* Na₂CuCaYS₄ in P4̄2m, tetragonal: DFT-PBEsol (remark: doubtful: the cell and its end members may not have kept one structure) excess enthalpy over a mechanical mixture of P4̄3m Na₃CaYS₄ and P4̄3m Cu₃CaYS₄ -29.84 meV per atom